{"compound": "Hf₂Te₃SeCl₄", "space_group": "Cm, no. 8", "system": "in the Hf₂Te₃SCl₄ lattice", "method": "HSE06+D3", "mean nearest-neighbour distance [Å]": 2.546, "mean Se-site bond distance (CN = 3) [Å]": 2.642}
{"compound": "C₆H₁₂", "space_group": "P2₁/c, no. 14", "system": "at 1 gigapascals", "method": "rVV10", "remark": "doubtful", "m_h* (harmonic average over directions) [mₑ]": 1.998}
{"compound": "InGa₇Se₇S", "space_group": "P3m1, no. 156", "system": "+2% (0001) biaxial strain", "method": "r2SCAN+D3(BJ)", "lattice strain perpendicular to the (0001) planes [%]": -1.172}
{"compound": "AuCrTe₂ (gold chromium telluride)", "space_group": "Cm, no. 8", "method": "MACE-MPA-0 (machine-learned potential)", "remark": "not the ground state", "heat of formation [eV per atom]": -0.11}